DFT results

compound & space group & case & functional & remark & result \\
\hline
MgScGaSnN4 & Pm & - & r²SCAN & - & computed E_gap 1.7 eV \\
Mo3WS8 & Pmm2 & -0.8% equibiaxial strain in (010) & PBE+D3(BJ) & doubtful & average electron effective mass 0.66 mₑ \\